Simulation summary

DFT (r2SCAN) run on CaIrAl4Si2 (P4/mmm), Sr substituting for Ca, 1 in 4 finished: substitution energy = -0.11 eV
DFT (PBEsol) run on Y₂IrPd₃Ga₄ (P4̄m2), Zn substitutional on Ga (ZnGa) (site 2 of 3), 1 out of 12 (remark: doubtful: it relaxed to a cell whose proportions differ from the given one's by over 8%) finished: substitution energy = 0.40 eV
BEEF-vdW run on Pb₇S₂Se₃Te₂ (P1̄), Cl substitutional on Se (ClSe) (site 1 of 2), 1 out of 6 (remark: doubtful: it includes the strain energy of another functional's geometry) finished: substitution energy = -0.36 eV
DFT (r2SCAN) run on Ta₂VRh (P4₂/mmc), W substitutional on Ta (W_Ta), 1 out of 16 finished: substitution energy = 0.46 eV
hybrid DFT (HSE06) run on MgZnSn (Cmc2₁), In substitutional on Zn (InZn), 1 out of 8 finished: substitution energy = 0.42 eV
DFT (PBEsol) run on La₂Pt₄PdGa₃ (C222), Sn substitutional on Ga (SnGa) (8-fold site), 1 out of 9 finished: substitution energy = -0.12 eV
DFT-LDA run on Sc₃Cu₃SiGe₂ (P31m), Au substitutional on Cu (AuCu), 1 out of 9 (remark: doubtful: it includes the strain energy of another functional's geometry) finished: substitution energy = -0.30 eV
optPBE-vdW run on AuAl (I4/mcm), Zn substitutional on Al (ZnAl), 1 out of 16 (remark: doubtful: it includes the strain energy of another functional's geometry) finished: substitution energy = 0.66 eV
DFT-LDA run on L21 Co₂FeAl, Ti substitutional on Al (TiAl), 1 out of 8 finished: substitution energy = 0.46 eV
hybrid DFT (HSE06) run on Sr₂PtPd₃Ga₄ (P4̄m2), Pb substitutional on Ga (PbGa) (site 1 of 3), 1 out of 16 finished: substitution energy = 0.65 eV
DFT (r2SCAN) run on Ru2ZnO6 (P42/mnm), Ir substituting for Ru, 1 in 8 (remark: doubtful) finished: substitution energy = 0.68 eV
DFT (PBEsol) run on Zr₅Si₄ (P6₃/mcm), In substitutional on Si (InSi) (13-fold site), 1 out of 16 finished: substitution energy = 1.40 eV
vdW-DF2 run on Ni₂PTe₂ (P6₃/mmc), Fe substitutional on Ni (FeNi), 1 out of 12 (remark: doubtful: it includes the strain energy of another functional's geometry) finished: substitution energy = 0.30 eV
DFT (PBEsol) run on IrMoO₅ (Amm2), Ta substitutional on Ir (TaIr), 1 out of 4 finished: substitution energy = -7.25 eV
hybrid DFT (HSE06) run on Ba₂SrSeO₆ (Fm3̄m), Br substitutional on O (BrO), 1 out of 24 (remark: doubtful: it includes the strain energy of another functional's geometry) finished: substitution energy = 4.09 eV
hybrid DFT (HSE06) run on ScZr₃O (Pm3̄m), Ti substitutional on Sc (TiSc), 1 out of 8 finished: substitution energy = -0.11 eV